Task: estimate the vdW-DF3-opt2 result for palladium sulfite in #11.
Answer: ρ 4.32 g/cm3 and ΔE vs. competing phases 80 meV/atom

Q: What does PBEsol+DMFT at 600 K with a fixed double counting, paramagnetic give for Co3GaSn2 in #191?
A: The band gap of the paramagnetic state from DMFT is 0.0 eV, the DMFT mass enhancement is 1.89, the DMFT-calculated electronic heat capacity coefficient per f.u. is 36.1 mJ/(mol K²), the largest single-axis instantaneous local moment from dynamical mean-field theory is 1.44 μB and the maximum persistent local magnetic moment along one axis in the paramagnetic state (DMFT) is 0.47 μB.

Q: What does DFT-r2SCAN give for PdSi2 in #225?
A: The net magnetization is 0.00 μB/atom.

Task: estimate the DFT-r2SCAN result for Zr2S in Pnnm.
Answer: net magnetization 0.00 μB/atom

Q: What does DFT-r2SCAN give for AlRb6Sb3 in #11?
A: The bulk modulus K is 14 GPa.

Task: estimate the DFT-r2SCAN result for NdFeAl4 in Pmma (no spin) (remark: 4f levels left out).
Answer: computed E_g 0.00 eV

Task: estimate the r2SCAN+rVV10 result for the (10-1) surface of SiClF3 in P21.
Answer: specific surface energy 0.09 J m-2

Task: estimate the DFT-r2SCAN result for Ti2TlC in P63/mmc.
Answer: E_form -0.68 eV/atom